Calculated properties

Calculations on a metal with a share of the trapped electrons at interstitial H (charge -1; with two electrons trapped on metals) in amorphous indium-zinc oxide (2:1 In:Zn) with r²SCAN ΔSCF (remark: not checked against measurements; a learned potential made the glass; without the cell's charged background, about 0.2 eV higher per unit of positive charge; most sites may ionize in a larger cell; some sites aren't minima in HSE06; most sites include a lasting rearrangement of the glass; most sites are probably less stable than at charge +1) yield a mean In 3d core-level binding-energy shift over 13 In sites (relative to the In mean in the defect-free film) of -0.36 eV, a minimum In 3d core-level binding-energy shift over 13 In sites (relative to the In mean in the defect-free film) of -0.71 eV, a maximum ΔE_B(In 3d) over 13 In-occupied sites, referenced to the mean for In in the defect-free film of -0.01 eV, a mean In 3d core-level binding-energy shift over the 3 sites bonded to 3 O (relative to the In mean in the defect-free film) of -0.09 eV, a mean In 3d core-level binding-energy shift over the 6 sites bonded to 4 O (relative to the In mean in the defect-free film) of -0.43 eV and a mean In 3d core-level binding-energy shift over the 4 sites bonded to 5 O (relative to the In mean in the defect-free film) of -0.46 eV.
With r²SCAN ΔSCF on HSE06 geometries, we obtain for an In atom (bonded to 5 O at 2.06 to 2.27 Å; 3.3 Å from the defect's centre; 6.6 Å into the amorphous In3GaZn2O8 from the interface) at an O vacancy with added 2 H (charge +2; 6.0 Å into the amorphous In3GaZn2O8 from the interface) in a stack of a-Al2O3-coated a-In3GaZn2O8 (remark: atoms' shifts narrowly missed their lab check; one small model of the interface; includes a wider rearrangement of the stack; the passivant doesn't stay bonded at the defect) an In 3d core-electron binding energy shift (ΔCEBE), zeroed at the interior average of the amorphous In3GaZn2O8 film without the defect of 0.85 eV.
Calculations on an In atom (neighbours O at 2.07, 2.16, 2.20, 2.27, 2.27 and 2.31 Å; nearest metal Ga at 2.99 Å) in low-density amorphous InGaZnO4 (4.75 g/cm³) (quenched structure 5, no defects) with HSE06 ΔSCF on r²SCAN geometries (remark: not checked against measurements; a learned potential made the glass) yield a core-electron binding energy shift ΔCEBE of In 3d from the In mean in the defect-free film of -0.17 eV.
Calculations on an In atom (with a share of the trapped electrons; neighbours O at 2.08, 2.22, 2.28 and 2.59 Å; nearest metal In at 2.84 Å; 2.0 Å from the defect) at an O vacancy (charge 0; the missing O was bonded to 3 In and 1 Ga; nearest metals In at 2.0 Å, In at 2.1 Å, In at 2.3 Å, Ga at 2.6 Å and In at 3.5 Å) in amorphous InGaZnO_x (In/Ga/Zn molar ratio 5/1/3) with r²SCAN ΔSCF (remark: not checked against measurements; a learned potential made the glass; it may ionize in a larger cell) yield a core-electron binding energy shift ΔCEBE of In 3d from the In mean in the defect-free film of -0.39 eV.
Calculations on an In atom (with a share of the trapped electrons; neighbours O at 2.12, 2.19, 2.26 and 2.32 Å; nearest metal Ga at 2.67 Å; 1.79 Å from the defect) at an O vacancy (charge 0; the missing O was bonded to 3 In and 1 Ga; nearest metals In at 1.8 Å, Ga at 1.9 Å, In at 2.6 Å, In at 3.4 Å and In at 3.6 Å) in amorphous In-Ga-Zn oxide (In:Ga:Zn = 2:1:1) with LAK ΔSCF on r²SCAN geometries (remark: not checked against measurements; a learned potential made the glass) yield a core-electron binding energy shift ΔCEBE of In 3d from the In mean in the defect-free film of -0.37 eV.
With HSE06 ΔSCF on r²SCAN geometries, we obtain for an In atom (neighbours O at 2.18, 2.19, 2.20, 2.26 and 2.38 Å; H at 1.79 Å; nearest metal Zn at 3.04 Å; 1.79 Å from the defect) at an O vacancy holding one H (charge +1; as H on metal; the missing O was bonded to 3 In; nearest metals In at 2.0 Å, In at 2.3 Å, In at 2.5 Å, Zn at 3.6 Å and In at 3.7 Å) in amorphous InGaZnO_x (In/Ga/Zn molar ratio 3/1/2) (remark: not checked against measurements; a learned potential made the glass; without the cell's charged background, about 0.2 eV higher per unit of positive charge) a core-electron binding energy shift ΔCEBE of In 3d from the In mean in the defect-free film of -0.20 eV.
Calculations on an In atom (with a share of the trapped electrons; neighbours O at 2.27, 2.28, 2.51 and 2.64 Å; nearest metal In at 2.96 Å; 1.62 Å from the defect) at an O vacancy (charge 0; the missing O was bonded to 2 In and 1 Zn; nearest metals In at 1.6 Å, In at 2.3 Å, Ga at 2.8 Å, Zn at 2.9 Å and Ga at 3.4 Å) in amorphous InGaZnO_x (In/Ga/Zn molar ratio 3/2/1) with LAK ΔSCF on r²SCAN geometries (remark: not checked against measurements; a learned potential made the glass) yield a core-electron binding energy shift ΔCEBE of In 3d from the In mean in the defect-free film of 0.28 eV.
With r²SCAN ΔSCF, we obtain for a metal with a share of the trapped electrons at an O vacancy holding one H (charge -1; with two electrons trapped on metals) in amorphous indium-zinc oxide (1:2 In:Zn) (remark: not checked against measurements; a learned potential made the glass; without the cell's charged background, about 0.2 eV higher per unit of positive charge; most sites may ionize in a larger cell; most sites are probably less stable than at charge +1) a mean In 3d core-level binding-energy shift over 7 In sites (relative to the In mean in the defect-free film) of -0.39 eV, a minimum In 3d core-level binding-energy shift over 7 In sites (relative to the In mean in the defect-free film) of -0.66 eV and a maximum ΔE_B(In 3d) over 7 In-occupied sites, referenced to the mean for In in the defect-free film of -0.02 eV.
Calculations on an In atom (neighbours O at 2.11, 2.16, 2.17, 2.17 and 2.23 Å; H at 2.00 Å; nearest metal In at 3.19 Å; 2.0 Å from the defect) at an O vacancy holding two H (charge 0; as two H on metals; the missing O was bonded to 4 In; nearest metals In at 2.1 Å, In at 2.2 Å, In at 2.3 Å, In at 2.3 Å and In at 3.4 Å) in amorphous In-Ga-Zn oxide (In:Ga:Zn = 10:1:1) with LAK ΔSCF on r²SCAN geometries (remark: not checked against measurements; a learned potential made the glass) yield a core-electron binding energy shift ΔCEBE of In 3d from the In mean in the defect-free film of 0.06 eV.
With HSE06 ΔSCF, we obtain for an In atom (bonded to 4 O at 2.07 to 2.29 Å and 1 N at 2.14 Å; bonded to the added N; 1.1 Å into the amorphous InGaZnO4 from the interface) at an O vacancy with added N (charge -1; 2.5 Å into the amorphous InGaZnO4 from the interface) in a stack of a-Al2O3-coated a-InGaZnO4 (remark: atoms' shifts narrowly missed their lab check; one small model of the interface; includes a wider rearrangement of the stack) an In 3d core-electron binding energy shift (ΔCEBE), zeroed at the interior average of the amorphous InGaZnO4 film without the defect of -0.06 eV.
With r²SCAN ΔSCF, we obtain for an In atom (with a share of the trapped electrons; neighbours O at 2.10, 2.11, 2.13 and 2.25 Å; nearest metal Zn at 2.63 Å; 2.04 Å from the defect) at an O vacancy holding one H (charge -1; as H on metal; the missing O was bonded to 1 In and 3 Zn; nearest metals Zn at 1.6 Å, Zn at 1.8 Å, In at 2.0 Å, Zn at 2.1 Å and Zn at 3.5 Å) in amorphous In-Ga-Zn oxide (In:Ga:Zn = 1:1:4) (remark: not checked against measurements; a learned potential made the glass; it may ionize in a larger cell; metals trap two of the electrons, and in HSE06 such forms are almost never as stable as charge +1; without the cell's charged background, about 0.2 eV higher per unit of positive charge) a core-electron binding energy shift ΔCEBE of In 3d from the In mean in the defect-free film of -0.62 eV.
Calculations on an In atom (bonded to 6 O at 2.17 to 2.20 Å; 6.2 Å into the bixbyite In2O3 from the interface) in a stack of amorphous Al2O3 on bixbyite In2O3(001) with HSE06 ΔSCF (remark: atoms' shifts narrowly missed their lab check; one small model of the interface) yield a core-level In 3d binding-energy shift (relative to the mean line inside the bixbyite In2O3) of -0.06 eV.
With r²SCAN ΔSCF, we obtain for an In atom (neighbours O at 2.12, 2.13, 2.18, 2.20 and 2.34 Å; H at 1.86 Å; nearest metal In at 3.04 Å; 1.86 Å from the defect) at interstitial H (charge -1; as H on metal; nearest metals In at 1.9 Å, In at 2.0 Å, Ga at 2.6 Å, Ga at 3.1 Å and In at 3.1 Å) in amorphous InGaZnO_x (In/Ga/Zn molar ratio 2/2/1) (remark: not checked against measurements; a learned potential made the glass; usually not the lowest form at this charge; without the cell's charged background, about 0.2 eV higher per unit of positive charge) a core-electron binding energy shift ΔCEBE of In 3d from the In mean in the defect-free film of -0.24 eV.
Calculations on an In_As center in CuAu-I ordered In0.5Ga0.5As [No. 115] (In and Ga in alternate (001) planes (the real alloy is mostly random), charge 0, atom: In with 2 Ga at 2.53 Å and 2 In at 2.86 Å, part of the defect) with HSE06 ΔSCF on r²SCAN geometries (remark: such values missed their lab check, which had only other elements; one k-point can split like atoms by about 0.3 eV) yield an In 3d core-level shift (CLS) referenced to the ideal bulk crystal of -0.48 eV.
Calculations on an In atom (neighbours O at 1.97, 2.00, 2.03 and 2.22 Å; nearest metal In at 3.00 Å; 2.42 Å from the defect) at an O vacancy (charge +2; the missing O was bonded to 1 In and 2 Zn; nearest metals In at 2.4 Å, Zn at 2.4 Å, Zn at 2.7 Å, In at 3.6 Å and In at 3.7 Å) in amorphous indium-zinc oxide (5:1 In:Zn) with LAK ΔSCF on r²SCAN geometries (remark: not checked against measurements; a learned potential made the glass; without the cell's charged background, about 0.2 eV higher per unit of positive charge) yield a core-electron binding energy shift ΔCEBE of In 3d from the In mean in the defect-free film of 0.47 eV.
With r²SCAN ΔSCF, we obtain for an In atom (with a share of the trapped electrons; neighbours O at 2.06, 2.11 and 2.41 Å; nearest metal Zn at 2.57 Å; 2.63 Å from the defect) at interstitial H (charge -1; as a hydroxyl; nearest metals Zn at 2.4 Å, Zn at 2.4 Å, In at 2.6 Å, Zn at 2.7 Å and Zn at 2.7 Å) in amorphous InGaZnO_x (In/Ga/Zn molar ratio 1/3/6) (remark: not checked against measurements; a learned potential made the glass; metals trap two of the electrons, and in HSE06 such forms are almost never as stable as charge +1; without the cell's charged background, about 0.2 eV higher per unit of positive charge) a core-electron binding energy shift ΔCEBE of In 3d from the In mean in the defect-free film of -0.37 eV.
Calculations on an In atom (neighbours O at 2.08, 2.13, 2.18, 2.26, 2.28 and 2.44 Å; nearest metal In at 3.17 Å; 1.74 Å from the defect) at an O vacancy (charge +2; the missing O was bonded to 4 In; nearest metals In at 1.7 Å, In at 2.1 Å, In at 2.3 Å, In at 2.5 Å and Zn at 3.2 Å) in amorphous InGaZnO_x (In/Ga/Zn molar ratio 5/1/6) with LAK ΔSCF on r²SCAN geometries (remark: not checked against measurements; a learned potential made the glass; includes a lasting rearrangement of the glass; without the cell's charged background, about 0.2 eV higher per unit of positive charge) yield a core-electron binding energy shift ΔCEBE of In 3d from the In mean in the defect-free film of 0.22 eV.
With LAK ΔSCF on r²SCAN geometries, we obtain for an In atom (with a share of the trapped electrons; neighbours O at 2.10, 2.15, 2.17 and 2.29 Å; nearest metal Zn at 3.18 Å; 3.62 Å from the defect) at interstitial H (charge -1; as a hydroxyl; nearest metals Zn at 2.3 Å, Zn at 2.5 Å, Zn at 2.7 Å, In at 2.7 Å and In at 2.8 Å) in amorphous InGaZnO_x (In/Ga/Zn molar ratio 4/2/3) (remark: not checked against measurements; a learned potential made the glass; it may ionize in a larger cell; metals trap two of the electrons, and in HSE06 such forms are almost never as stable as charge +1; without the cell's charged background, about 0.2 eV higher per unit of positive charge) a core-electron binding energy shift ΔCEBE of In 3d from the In mean in the defect-free film of -1.02 eV.
With r²SCAN ΔSCF on HSE06 geometries, we obtain for an In atom (bonded to 1 H at 1.75 Å, 2 O at 2.19 to 2.43 Å and 2 P at 2.51 to 2.58 Å; 0.9 Å into the InP from the interface) in a stack of HfO2 on InP(001) (In-term.) (remark: atoms' shifts narrowly missed their lab check; one small model of the interface) an In 3d XPS peak shift toward higher binding energy from the average position inside the InP of -0.30 eV.
With PBEsol ΔSCF on r²SCAN geometries, we obtain for Zr on In's site in zinc-blende InP [F-43m] (charge +1, atom: In with 4 P at 2.55 to 2.60 Å, 4.2 Å from the defect) (remark: such values missed their lab check, which had only other elements; one k-point can split like atoms by about 0.3 eV) an In 3d core-level shift (CLS) referenced to the ideal bulk crystal of 0.26 eV.
With r²SCAN ΔSCF, we obtain for an In atom (with a share of the trapped electrons; neighbours O at 2.08, 2.15, 2.26 and 2.31 Å; nearest metal In at 2.87 Å; 2.76 Å from the defect) at interstitial H (charge -1; as a hydroxyl; nearest metals Zn at 2.5 Å, Zn at 2.6 Å, Zn at 2.7 Å, In at 2.8 Å and Zn at 3.0 Å) in amorphous indium-zinc oxide (1:1 In:Zn) (remark: not checked against measurements; a learned potential made the glass; it may ionize in a larger cell; metals trap two of the electrons, and in HSE06 such forms are almost never as stable as charge +1; includes a lasting rearrangement of the glass; without the cell's charged background, about 0.2 eV higher per unit of positive charge) a core-electron binding energy shift ΔCEBE of In 3d from the In mean in the defect-free film of -0.82 eV.
With HSE06 ΔSCF on r²SCAN geometries, we obtain for an In atom (with a share of the trapped electrons; neighbours O at 2.13, 2.23, 2.32 and 2.64 Å; nearest metal In at 2.88 Å; 2.04 Å from the defect) at an O vacancy holding one H (charge -1; as H on metal; the missing O was bonded to 4 In; nearest metals In at 2.0 Å, In at 2.1 Å, In at 2.2 Å, In at 2.8 Å and Ga at 3.3 Å) in amorphous In-Ga oxide (In:Ga = 1:2) (remark: not checked against measurements; a learned potential made the glass; metals trap two of the electrons, and in HSE06 such forms are almost never as stable as charge +1; without the cell's charged background, about 0.2 eV higher per unit of positive charge) a core-electron binding energy shift ΔCEBE of In 3d from the In mean in the defect-free film of -0.06 eV.
With r²SCAN ΔSCF, we obtain for an In atom (with a share of the trapped electrons; neighbours O at 2.07, 2.10 and 2.30 Å; nearest metal In at 2.78 Å; 3.05 Å from the defect) at an O vacancy holding one H (charge -1; as H on metal; the missing O was bonded to 3 In and 1 Zn; nearest metals Zn at 1.9 Å, In at 2.2 Å, In at 2.6 Å, In at 3.1 Å and Zn at 3.7 Å) in amorphous InGaZnO_x (In/Ga/Zn molar ratio 1/1/2) (remark: not checked against measurements; a learned potential made the glass; metals trap two of the electrons, and in HSE06 such forms are almost never as stable as charge +1; includes a lasting rearrangement of the glass; without the cell's charged background, about 0.2 eV higher per unit of positive charge) a core-electron binding energy shift ΔCEBE of In 3d from the In mean in the defect-free film of -0.08 eV.
Calculations on a metal with a share of the trapped electrons at interstitial H (charge -1; with two electrons trapped on metals) in amorphous indium-zinc oxide (1:5 In:Zn) with HSE06 ΔSCF on r²SCAN geometries (remark: not checked against measurements; a learned potential made the glass; without the cell's charged background, about 0.2 eV higher per unit of positive charge; most sites may ionize in a larger cell; some sites include a lasting rearrangement of the glass; most sites are probably less stable than at charge +1) yield a mean In 3d core-level binding-energy shift over 5 In sites (relative to the In mean in the defect-free film) of -0.63 eV, a minimum In 3d core-level binding-energy shift over 5 In sites (relative to the In mean in the defect-free film) of -1.01 eV, a maximum ΔE_B(In 3d) over 5 In-occupied sites, referenced to the mean for In in the defect-free film of -0.28 eV, a mean Zn 2p core-level binding-energy shift over 10 Zn sites (relative to the Zn mean in the defect-free film) of -0.13 eV, a minimum Zn 2p core-level binding-energy shift over 10 Zn sites (relative to the Zn mean in the defect-free film) of -0.62 eV and a maximum ΔE_B(Zn 2p) over 10 Zn-occupied sites, referenced to the mean for Zn in the defect-free film of 0.50 eV.